Calculated properties

Calculations on a Pb_Sb center in rhombohedral SbFeO3 [R3c] (1/6 substitution) with GGA-PBEsol yield an a of 5.488 Å, a c lattice constant of 13.85 Å, an average distance from the dopant site to its 3 nearest neighbors of 2.509 Å and an atomic volume change ΔΩ/Ω0 of -0.949 %.

Calculations on rhombohedral ordered ZnS0.5Te0.5(11-20) [R3m] (slab thickness = 4.0 Å) with GGA-PBE yield a conduction band minimum below the vacuum level of 3.02 eV.

Calculations on a H_i^0 center in tetragonal RuAl2 [I4/mmm] (supercell of 27 atoms, under aluminum-rich conditions) with r²SCAN yield a formation energy of 1.09 eV.

With rev-vdW-DF2, we obtain for monoclinic HfTiS2Se2 [Pm] (remark: doubtful: the average over energy may be far from the value at the Fermi level itself, and can even change the other way) a mean density of states in a window of roughly ±0.4 eV centred on EF of 0.190 states/eV per atom.

With GGA-PBEsol, we obtain for the (11-20) surface of In2Ga2AlAs5 [R3m] (6.2 Å film) a conduction band minimum below the vacuum level of 4.77 eV.

Calculations on monoclinic TiPdSi2(0 0 1) [P21/m] (slab thickness = 13.7 Å) with GGA-PBE yield a WF of 4.88 eV.

With SevenNet-l3i5 (machine-learned potential), we obtain for a V_O^0 center in α-cristobalite SiO2 (supercell of 24 atoms, under silicon-rich conditions) a formation energy of 1.06 eV.

With GGA-PBE, we obtain for a V_Zn^0 center (next to 3 S and 1 Se) in trigonal ordered ZnS0.5Se0.5 [P3m1] (+1% biaxial (0001) strain, 36-atom supercell, elemental reference states) (remark: doubtful) a formation energy of 3.53 eV.

With optB88-vdW, we obtain for rhombohedral Sb3As [R-3m] (at a (0001) biaxial strain of +1.5%) a theoretical E_LUMO − E_HOMO of 0.000 eV.

With GGA-PBEsol, we obtain for orthorhombic ordered Zr0.5Ti0.5C(0 1 0) [Pmmn] (slab thickness = 7.2 Å) a theoretical energy gap of 0.00 eV.

Calculations on rocksalt HfN [Fm-3m] with LDA yield a heat of formation of -2.19 eV atom⁻¹. As measured, HfN (Fm-3m) has a formation enthalpy of -373.6 kJ/mol (cubic, 298 K).

Calculations on a V_N^0 center in epsilon-Ti2N (supercell of 24 atoms, under nitrogen-rich conditions) with r²SCAN yield a formation energy of 4.63 eV.

Calculations on Rh2O3(II)-type In2O3(1 0 0) (slab thickness = 16.0 Å) with HSE06@PBE yield a theoretical energy gap of 2.18 eV. In experiments on bulk In2O3 (Ia-3), the band gap is 2.72 eV (single crystal, indirect, optical absorption).

With GGA-PBEsol, we obtain for trigonal Si2CGe(11-20) [P3m1] (slab thickness = 6.8 Å) (remark: doubtful: the gap is so narrow that the bands may be crossed or inverted) a theoretical energy gap of 0.08 eV.

With GGA-PBEsol, we obtain for trigonal ordered Ge0.75Sn0.25(10-10) [P-3m1] (7.2 Å layer with hydrogen surface passivation) an ionization potential of 4.42 eV.

Calculations on monoclinic YScInN3(1 0 0) [C2/m] (slab thickness = 4.9 Å) with GGA-PBEsol yield a specific surface energy of 2.74 J m⁻².